First-principles data

| crystal | space group | system | functional | conduction-band discontinuity ΔEC relative to cubic SiC at the HSE06 level [eV] | HSE06 hole injection barrier from cubic SiC [eV] | min(CBO, VBO) vs. cubic SiC (HSE06, most stable face) [eV] |
|---|---|---|---|---|---|---|
| (100) Ca2YGa3HfSi2O14 surface | C2 | against: SiC | band alignment (HSE06, as a correction to r2SCAN) | 2.05 | 1.54 | 1.54 |
| (010) YMg2TaO6 surface | Pc | against: SiC | band alignment (HSE06, as a correction to r2SCAN) | 2.13 | 1.60 | 1.60 |